First-principles data

With DFT-HSE06, we obtain for KYIn2I6 (R3) a calculated minimum direct energy gap of 3.401 eV and a harmonic mean of the directional hole effective masses of 0.956 m0.
With DFT-HSE06, we obtain for Rb5AgO2S (P4/mmm) a calculated VBM–CBM gap of 2.54 eV.
With DFT-PBEsol, we obtain for potassium copper arsenide (KCu4As3) (P4/mmm, no. 123) a density of states within about 0.2 eV of the Fermi energy of 0.470 states/eV per atom.
Calculations on α-nickel monosulfide (-2.25% (0001) biaxial strain, out-of-plane dimension fixed) with DFT-PBEsol (remark: doubtful) yield a mean Fermi velocity ⟨vF⟩ of 3.712 10⁵ m/s.
With EAM (force field), we obtain for CuNiAl12 intermetallic (R-3, no. 148) (uniaxially strained by -1.5% along [11-20]) an energy relative to the unstrained structure of 1.195 meV per atom and an applied uniaxial stress (σ > 0 for tension) of -1.622 GPa.
Calculations on C2P2Te3 (Pnma) with r2SCAN+rVV10 yield an average volume per atom of 28.6 Å3/atom.
With DFT-PBEsol, we obtain for potassium gold arsenide (K5AuAs2) (R-3m, no. 166) an elastic tensor component C33 of 50.72 GPa, an elastic tensor component C44 of 4.01 GPa, a Hill-averaged Poisson ratio of 0.321, a vL (polycrystal) of 2.929 km/s, an aggregate shear-wave velocity VS of 1.504 km/s and a θD from elastic constants of 159.2 K.
Calculations on potassium zinc cadmium arsenide (K2ZnCdAs2) (P-4m2, no. 115) with DFT-HSE06 yield an average volume per atom of 26.3 Å3/atom.